First-principles data

orthorhombic WO3 [#60], point defect Mg_W, 1 of 8 replaced
functional: HSE
remark: doubtful: the cell isn't fully relaxed
ΔE_sub: 8.10 eV

Co4NiCu [R3]
functional: HISS
remark: doubtful: the cells may be in different spin or electronic states, so their differences needn't come from the stated change
density of states within about 0.4 eV of the Fermi energy: 0.239 states/eV per atom
spin polarization near the Fermi level: -21.59 %
largest single-site spin moment (m_max): 2.006 Bohr magnetons

PbPo [#225], (001) surface, t_film = 6.6 Å
functional: WC
theoretical minimum direct band gap: 0.913 eV

Ba2HfZr2O8 [#12]
functional: MACE-MPA-0 (machine-learned potential)
ΔEf: -3.42 eV atom⁻¹

RhPt2Zn, (100) film, film thickness ca. 8 Å, Miller indices {110} in the underlying tetragonal lattice, Pd substitution at the outermost Pt positions
functional: GGA-PBEsol
mean NN distance: 2.638 Å
out-of-plane distance between the outermost atoms: 5.684 Å
substituent–host nearest-neighbor distance in the film: 2.662 Å

Hf3Te [#1], point defect Hf_Te×, cell size N_atoms = 32
functional: r²SCAN
density of states within about 0.4 eV of the Fermi energy: 0.659 states/eV per atom

MgAuIn, (110) film, t ≈ 9 Å, outermost Au atoms replaced with Ag
functional: r²SCAN
work function: 4.08 eV

WInO4 [P21/c], (001) surface, 10.6 Å film
functional: r²SCAN
surface energy: 0.55 J m⁻²

LaAuAs [P3m1], (11-20) surface, 11.0 Å film
functional: HSE
remark: doubtful: it includes the strain energy of another functional's geometry
surface energy: 0.80 J m⁻²

Y4CoPd [#15], (001) surface, t_film = 5.1 Å
functional: HSE
remark: doubtful: it includes the strain energy of another functional's geometry
surface energy: 0.94 J m⁻²

Hf4ZnN2 [P21/m], neutral N interstitial, 28-atom cell
functional: r²SCAN
density of states within about 0.4 eV of the Fermi energy: 0.267 states/eV per atom

Zn4In4PO9 [#8], well-separated dopants
functional: mBEEF
net spin magnetic moment per cell: 2 Bohr magnetons
largest single-site spin moment (m_max): 0.349 Bohr magnetons

Nb4B7C [#187]
functional: r²SCAN
density: 6.561 g/cc
mean NN distance: 1.949 Å
a-axis lattice constant: 3.028 Å
c lattice constant: 14.64 Å
mean separation ⟨d⟩ between boron and its 3 closest neighbors: 1.799 Å
mean separation ⟨d⟩ between carbon and its 3 closest neighbors: 1.748 Å

ordered Ga0.75Al0.25Se [#156]
functional: HSE06+D3
theoretical width of the largest electronic gap close to EF: 1.840 eV
theoretical occupied-unoccupied gap: 1.840 eV

CaY2Cu [#123]
functional: OFR2
remark: doubtful: it includes the strain energy of another functional's geometry
ΔEf: -0.04 eV atom⁻¹

Zr2WTiTe8 [#12], sheet, layer count 1
functional: MS-B86bl
work function: 4.64 eV

AlN [#225], point defect Ag_Al, 1 of 27 replaced
functional: GGA-PBEsol
remark: doubtful: the moment doesn't fit the electron count, so bands are partly filled on this k-mesh
net spin magnetic moment per cell: 1.45 Bohr magnetons
largest single-site spin moment (m_max): 0.456 Bohr magnetons

Mn3Pt12Ga [#123], point defect Ir_Pt (site 3 of 5), doped with 8.33% iridium
functional: DFT-LDA
density of states within about 0.4 eV of the Fermi energy: 0.785 states/eV per atom
spin polarization near the Fermi level: 33.88 %
net spin magnetic moment per cell: 11.72 Bohr magnetons
largest single-site spin moment (m_max): 3.682 Bohr magnetons

W3Se2Te4 [#156], point defect As_Se (site 2 of 2), 1 of 8 replaced
functional: rVV10
remark: doubtful
net spin magnetic moment per cell: 0.329 Bohr magnetons
largest single-site spin moment (m_max): 0.048 Bohr magnetons

RhNi4 [I4/m], (110) surface, 11.9 Å film
functional: r²SCAN
net magnetic moment μ: 0.84 μB/atom

A15 V3Ni, point defect Pb_V, 1 of 24 replaced
functional: HSE
density of states within about 0.4 eV of the Fermi energy: 0.774 states/eV per atom

Sr2BiI, (11-20) film, approximately 10 Å thick, indexed in the unit cell of the ordered structure
functional: HSE03
VBM depth below vacuum: 3.83 eV

Rb2Te5 [C2/m], (001) surface, 10.2 Å film
functional: r²SCAN
electron affinity: 2.68 eV

PtNi3 [#139], (100) surface, t_film = 9.0 Å
functional: HSE
remark: doubtful: it includes the strain energy of another functional's geometry
surface energy: 1.47 J m⁻²